Within DFT-r2SCAN, Sc4BiTe3 in Pmmm is found to have a formation energy of -1.18 eV atom⁻¹.

Within PET-OMAD-S (machine-learned potential), a neutral S vacancy (next to 5 Cd and 1 Sn) in Cd3SnS4 in P4/mmm (32-atom cell, from the pure elements) is found to have a defect formation enthalpy ΔH_f of 2.44 eV.

The (001) surface of AuAl in P4/nmm (21.0 Å film) was studied in r²SCAN+D4, where its surface energy per unit area equals 1.19 J m-2.

V5W4Ru in P4/mmm was studied in AM05 (remark: doubtful: it includes the strain energy of another functional's geometry), where its formation energy equals -0.14 eV atom⁻¹.

Within rVV10, TiCr2Te2S4 in Cm is found to have a mass density of 4.417 g/cm^3, an average nearest-neighbour interatomic distance of 2.437 Å, an a-axis lattice constant of 13.67 Å, a b lattice parameter of 3.424 Å, a cell parameter along the c axis of 9.379 Å and an interaxial angle β in the conventional cell of 113.5 deg.

Within DFT-HSE06, the (110) surface of Sn2SSe2Te in Imm2 (16.3 Å film) is found to have a WF of 4.81 eV.

Neutral gallium on the indium site (Ga_In) in Al3Ga4InN8 in Pm (vs. pure elements, 64 atoms/cell) was studied in vdW-DF2 (remark: doubtful: it includes the strain energy of another functional's geometry), where its defect formation enthalpy ΔH_f equals -2.49 eV.

Within mBEEF, a (100)-oriented ZnHgTe2 surface in Pmn2_1 (film thickness 6.6 Å) is found to have an IP of 5.45 eV.

Within DFT-HSE06, a (010)-oriented Nb2AlTiC4 surface in C2/m (film thickness 6.2 Å) is found to have a theoretical bandgap energy of 0.00 eV.

AlNi2Mo in P4/mmm was studied in DFT-r2SCAN, where its a-axis lattice constant equals 2.682 Å and its cell parameter along the c axis equals 6.830 Å.

Within DFT-r2SCAN, nickel on the bismuth site (Ni_Bi) (site 2 of 2) in BiTaO4 (bismuth orthotantalate) in P-1 (12.5% Ni doping) is found to have a theoretical energy gap between occupied and unoccupied states of 0.943 eV.

A neutral missing palladium atom (v_Pd) in InZnPd2 in Fm-3m (vs. pure elements, 32 atoms/cell) was studied in DFT (LDA) (remark: doubtful: it includes the strain energy of another functional's geometry), where its defect formation enthalpy ΔH_f equals 1.21 eV.